Computed values

[AM05] (0001)-oriented rhombohedral Y2Pt6Si surface in R-3m, No. 166, slab thickness = 5.8 Å (remark: doubtful: it includes the strain energy of another functional's geometry): specific surface energy = 1.2 J/m2